DFT results

Compound, Space group, System, Theory, Result
Hf₃TiBi₂As₂, "P3m1, No. 156", -, DFT-PBEsol, bulk modulus 112 GPa
SbSeI, "P6₃mc, No. 186", -, rev-vdW-DF2, calculated smallest direct gap 1.193 eV
Co₃Pd, "P-6m2, No. 187", spins ferromagnetic, DFT-PBEsol, energy of formation 0.1 eV/atom
YSc₄GaN₆, "P2/m, No. 10", -, SevenNet-l3i5 (machine-learned potential), energy of formation -1.5 eV/atom